compound; symmetry; functional; remark; energy of mixing from In3ScO6 and La3ScO6 in the R3 structure [meV/atom]
La2InScO6; R3; optB88-vdW; doubtful: the cell and its end members may not have kept one structure; -77.79